First-principles data

We ran MACE-MPA-0 (machine-learned potential) on Zr2Nb3Si2N3 in No. 8 and found that its atomic volume is 13.7 Å³/atom.
When the (11-20) surface of Ni3CuSn2 in P-6m2 (6.5 Å film) is calculated with DFT-PBE, the calculated E_g is 0.00 eV.